Simulation summary

Au$_{2}$CdI$_{4}$ [#111] (lattice parameters set to Ag$_{2}$CdI$_{4}$ values) was studied in HSE06 (remark: without LO-TO splitting), where its highest zone-center phonon frequency equals 133 cm⁻¹. Within r2SCAN, Al$_{2}$B$_{3}$P$_{5}$ [#44] (remark: without LO-TO splitting) is found to have a highest zone-center phonon frequency of 729 cm⁻¹. ZrTi$_{2}$O [#65] was studied in MACE-MPA-0 (machine-learned potential) (remark: without LO-TO splitting), where its highest zone-center phonon frequency equals 377 cm⁻¹. Within PBEsol, Hf$_{3}$TaCN$_{3}$ [#156] (remark: without LO-TO splitting) is found to have a highest zone-center phonon frequency of 707 cm⁻¹. In experiments on unstrained ZrC (Fm-3m), the zone-centre TO phonon is 13 THz (zone-centre optical mode, TO and LO not distinguished). rock-salt ZrC [#225] ((110) biaxial strain, ε$_{∥}$ = +3%, ε$_{⊥}$ = 0) was studied in PBEsol (remark: without LO-TO splitting), where its highest zone-center phonon frequency equals 411 cm⁻¹. Within r²SCAN+D3(BJ), Sr3SSe2 [P-3m1] (at 1 GPa) (remark: without LO-TO splitting) is found to have a highest zone-center phonon frequency of 245 cm⁻¹. Zr$_{6}$WPt [#139] (under an applied pressure of 3 GPa) was studied in HSE06 (remark: without LO-TO splitting), where its highest zone-center phonon frequency equals 215 cm⁻¹. Within PBEsol, In$_{4}$B$_{2}$As$_{3}$Sb$_{3}$ [#156] (remark: doubtful: differences from other cells or methods may come from unequal k-meshes, smearings or other settings; without LO-TO splitting) is found to have a highest zone-center phonon frequency of 580 cm⁻¹.